First-principles data

gaseous SiBrI, name: bromoiodosilylene
functional: binary-encounter-Bethe (BEB) theory on Hartree-Fock orbitals with an ωB97M-V threshold
remark: not checked against measurements
total ionization cross section at an incident electron energy of 70 eV: 12.4 Å²
total ionization cross section at an incident electron energy of 100 eV: 11.3 Å²
total ionization cross section at an incident electron energy of 200 eV: 8.22 Å²
total ionization cross section at an incident electron energy of 500 eV: 4.49 Å²
total ionization cross section at an incident electron energy of 1000 eV: 2.64 Å²